Calculations on LaMnHfO5 (P1) with r2SCAN+U yield a largest atomic moment of 3.36 μB, a magnetisation of 0.00 T and a lead of parallel spins over the best other order of -12 meV per magnetic atom. With r2SCAN+rVV10, we obtain for Te2S (Pm) a formation energy of 0.06 eV per atom. Calculations on Ba2ThGeO6 (Fm-3m) with r²SCAN yield a net magnetic moment of 0.00 μB per atom. With r²SCAN, we obtain for Y2MnNi2Ge5 (Ibam) a formation energy of -0.59 eV per atom. Calculations on MnRuIrSi (F-43m) with r²SCAN yield a lead of parallel spins over the best other order of -5 meV per magnetic atom. Calculations on Cr4GaC2As (P6_3/mmc) with r²SCAN yield a net magnetic moment of 0.01 μB per atom. With r²SCAN, we obtain for Co6Al19(11-1) surface (C2/m) (NSP calculation) a work function of 4.22 eV. With r²SCAN, we obtain for YScO2(O2) (P-1) a volume of 11.7 Å³ per atom. Calculations on Sc2GaO4 (P-3) with r²SCAN yield a volume of 12.1 Å³ per atom. With PBEsol, we obtain for FePtSi2 (Pmc21) a density of 9.85 g/cm³ and a states at Fermi level of 0.24 per eV per atom. Calculations on CaIrO3F (Pn-3) with r²SCAN yield a net magnetic moment of 0.00 μB per atom. Calculations on K3SbTe4 (I-43m) with r2SCAN+rVV10 yield a volume of 37.6 Å³ per atom. With r2SCAN+U, we obtain for CuPdO2 (P4_2/mmc) a largest atomic moment of 0.60 μB, a magnetisation of 0.00 T, a size of the spin polarisation at Fermi level of 0.00 % and a lead of parallel spins over the best other order of -21 meV per magnetic atom. With r2SCAN+U, we obtain for Fe2Ga2VO8 (Cm) a shear modulus of 72 GPa and a Young's modulus of 188 GPa. Calculations on Mn2GeTaSe6 (Pm) with r2SCAN+rVV10 yield a net magnetic moment of 0.00 μB per atom. With r²SCAN, we obtain for SrFeAsO (Imm2) a volume of 17.6 Å³ per atom.